With HSE06, we obtain for monoclinic Ca5Al4 intermetallic (No. 12) an average DOS within approximately ±0.4 eV of the Fermi level of 0.544 states/eV per atom.

Calculations on rhombohedral tantalum niobium molybdenum sulfide (Ta3NbMoS10) (No. 160) with HSE06+D3(BJ) yield an average DOS within approximately ±0.4 eV of the Fermi level of 0.448 states/eV per atom.

Calculations on a neutral Te vacancy in Zr2BTe (P63/mmc) (32-atom cell) with PBEsol yield an average DOS within approximately ±0.4 eV of the Fermi level of 0.519 states/eV per atom.

With r2SCAN+rVV10, we obtain for the point defect Hg_Al in tetragonal Rh3Al intermetallic (No. 139) (1 out of 8) an average DOS within approximately ±0.4 eV of the Fermi level of 0.805 states/eV per atom.

Calculations on the neutral point defect H_i in hexagonal La3Au2Ag3 intermetallic (No. 189) (cell size N_atoms = 24) with HSEsol yield an average DOS within approximately ±0.4 eV of the Fermi level of 0.570 states/eV per atom.

With rMS-RPBEl, we obtain for the neutral point defect Fr_i in trigonal francium niobium fluoride (Fr2NbF6) (No. 164) (cell size N_atoms = 27) an average DOS within approximately ±0.4 eV of the Fermi level of 0.594 states/eV per atom.

With MS-B86bl, we obtain for the neutral point defect V_Ca in tetragonal calcium nickel copper silicide (CaNiCuSi2) (No. 119) (cell size N_atoms = 25) an average DOS within approximately ±0.4 eV of the Fermi level of 0.490 states/eV per atom.

Calculations on Mg substituting for In in Ag5In (R3m) (1 in 4) with OFR2 (remark: doubtful) yield an average DOS within approximately ±0.4 eV of the Fermi level of 0.273 states/eV per atom.